Computed values

Rb<sub>2</sub>LiBrF<sub>6</sub> (Pmmn) was studied in HSE06, where its calculated bandgap equals 5.04 eV.